1. triclinic Zr2TaNb5S12 (#1): r2SCAN enthalpy of formation -1.33 eV atom⁻¹